Calculated properties

Crystal  System  Functional  Remark  Reaction energy of filling the O vacancy (negative if favourable) (from ½Cl2, charge 0 when empty and +1 when filled, Fermi level at the conduction band minimum) [eV]  Reaction energy of filling the O vacancy (negative if favourable) (from ½Cl2, charge +2 when empty and +1 when filled, Fermi level at the conduction band minimum) [eV]
Cl on O's site in amorphous Ga-Zn oxide (Ga:Zn = 1:1)  mean over sites  HSE06 (relaxed in HSE06)  a learned potential made the glass; not checked against measurements  -1.42  -2.75